Computed values

With rev-vdW-DF2, we obtain for the Al(CH3CH(CH2)CH3)I adspecies on (110)-oriented, aluminum-terminated Al3Ti (remark: some starts fell apart, so it may be short-lived) a shortest bond from adsorbate Al to surface Ti of 2.68 Å, a shortest bond from adsorbate Al to surface Al of 2.83 Å, a shortest bond from adsorbate I to surface Al of 2.79 Å, a Al-C bond length within the adsorbate of 2.00 Å, a longest C-C bond length within the adsorbate of 1.54 Å and a Al-I bond length within the adsorbate of 2.82 Å.